Calculated properties

| Compound | Symmetry | System | Method | Remark | Result | measured |
|---|---|---|---|---|---|---|
| Hf₂TeSH₂Br₂ | Pm | - | rev-vdW-DF2 | doubtful | electron effective mass 0.63 electron masses | - |
| Cd₃Y₄Fe₂ | P2/m | in the Mg₃Y₄Fe₂ lattice | DFT-r2SCAN | - | density of states within about 0.2 eV of the Fermi level 0.727 states/eV per atom; spin polarisation near the Fermi level -10.30 %; shear modulus (Hill average) 23.08 GPa; Young's modulus (Hill average) 58.89 GPa; largest spin moment on one atom 2.397 μB; Poisson's ratio (Hill average) 0.276 | - |
| Rb2InAuH6 | I4/mmm | - | DFT-HSE06 | - | computed band gap 0.00 eV | - |
| MgZn3Hg2Te6 | C2 | +0.8% biaxial strain in the (001) plane | DFT-HSE06 | - | lattice constant a 6.354 Å; lattice constant b 19.25 Å; lattice constant c 6.264 Å; density 6.012 g/cm³; mean distance to the nearest neighbour 2.712 Å; shortest distance from Hg to its first shell of neighbours 2.830 Å | - |
| Rb₃NbO₄ | I4̄2m | (100) in-plane biaxial strain of +1.5% | DFT-r2SCAN | - | volume 24.7 Å³ per atom | - |
| Ba3TiAl2O9 | P-3m1 | - | TPSS | doubtful: it includes the strain energy of another functional's geometry | formation energy -2.82 eV per atom | - |
| FeAg₃F₇ | Cmmm | shear strain of +5.4% between the [100] and [001] directions | SCAN+rVV10 | - | density of states within about 0.4 eV of the Fermi level 0.332 states/eV per atom; spin polarisation near the Fermi level 61.16 %; largest spin moment on one atom 4.253 μB; energy relative to the unstrained cell 1.590 meV/atom; shear stress 0.778 GPa | - |
| AgGaS₂ | P3m1 | +3% [112̄0] uniaxial strain | GW (G0W0@HSE06) | - | computed band gap 1.74 eV | unstrained AgGaS2 (chalcopyrite, I-42d): band gap 2.75 eV |
| C₅H₅FBrN | P2₁/m | - | rVV10 | - | volume 12.1 Å³ per atom | - |
| Sr2NiCu | P63/mmc | - | MACE-MPA-0 (machine-learned potential) | - | shear modulus (Hill average) 12.99 GPa; Young's modulus (Hill average) 33.50 GPa; elastic constant C11 58.31 GPa; elastic constant C12 21.22 GPa; elastic constant C13 10.78 GPa; elastic constant C33 42.14 GPa | - |
| NiTaNb₂W₄ | C2/m | (001) in-plane biaxial strain of -2% | DFT-r2SCAN | - | volume 15.7 Å³ per atom | - |
| C₁₀H₁₄O₄Pt | P1̄ | - | r2SCAN0 | - | computed band gap 4.50 eV | - |
| Lu2S3 | Pnma | - | DFT-r2SCAN | - | volume 20.4 Å³ per atom | - |
| Ti₆CuRhPt₄ | Fmmm | - | HISS | - | computed band gap 0.00 eV | - |
| TaMoRuRh5 | Pmm2 | - | SevenNet-0 (machine-learned potential) | - | volume 14.8 Å³ per atom | - |
| Fe₇Si | I4/mmm | - | PBEsol+DMFT | - | largest lasting moment of a d shell in the paramagnet 2.200 μB; largest instantaneous moment of a d shell 2.518 μB | - |
| NiAs-type BaO | P6₃/mmc | under 16 GPa | DFT-HSE06 | - | volume 17.5 Å³ per atom | - |
| Ti₂TaRu | Ama2 | - | DFT (LDA) | - | density of states within about 0.2 eV of the Fermi level 1.120 states/eV per atom | - |
| NbW3Se7Te | P3m1 | +1.5% uniaxial strain along [1-100] | rVV10 | - | density of states within about 0.4 eV of the Fermi level 0.279 states/eV per atom; energy relative to the unstrained cell 1.663 meV/atom; uniaxial stress, positive in tension 1.738 GPa | - |
| PdPt4 | C2/m | -0.5% uniaxial strain along [010] | DFT-r2SCAN | - | lattice constant a 9.260 Å; lattice constant b 2.766 Å; lattice constant c 6.829 Å; density 19.34 g/cm³; mean distance to the nearest neighbour 2.761 Å; shortest distance from Pd to its first shell of neighbours 2.766 Å | - |
| Na2Rb2TeSe | Imma | - | DFT-PBEsol | - | volume 36.4 Å³ per atom | - |
| Cr₂Nb₂C₃ | C2/m | - | rMS-RPBEl | - | density of states within about 0.2 eV of the Fermi level 0.525 states/eV per atom | - |
| NaLaTi2O6 | R3 | - | DFT-PBEsol | doubtful | electron effective mass 0.85 electron masses | - |
| PtSnMoS6 | P3m1 | - | MACE-MPA-0 (machine-learned potential) | doubtful: it includes the strain energy of another functional's geometry | formation energy -0.36 eV per atom | - |